DFT results

crystal	symmetry	system	functional	remark	electron affinity (EA) [eV]
monoclinic Cd3Zn3S4Se2	C2	(100) facet, 18.1 Å film	LDA	-	4.59
orthorhombic NaCuZrTe3	Pnma	(100) facet, 22.1 Å film	HSE06	-	3.37
SnPtO4	-	neutral oxygen vacancy (VO) (next to 2 Pt and 1 Sn) in a sheet, 36-atom cell	PBEsol	doubtful	5.80
Ge3SeTe2	P3m1	(11-20) surface, 4.1 Å film	r2SCAN	-	4.04
monoclinic La2AuP2O	C2/m	(110) facet, 4.0 Å film	vdW-DF-C09	-	2.74
monoclinic InAl2As3	Cc	(010) facet, 18.5 Å film	AM05	-	3.92
orthorhombic ordered Cd0.75Hg0.25O	Pmn2_1	(010) facet, 12.7 Å film	LDA	-	6.04
orthorhombic RbBa2TaO5	Immm	(100) facet, 4.0 Å film	HSE03	-	1.18